When gaseous ZrCl2(NEtMe) (name: dichloro(ethylmethylamido)zirconium) is calculated with ωB97M-V//ωB97X-D3(BJ) (remark: not checked against measurements), the vertical IE is 6.89 eV, the ionization energy (adiabatic, cation rearranged) is 6.59 eV, the EA_vert is 0.71 eV, the adiabatic EA is 0.82 eV and the anion vertical electron detachment energy (VEDE) is 0.86 eV.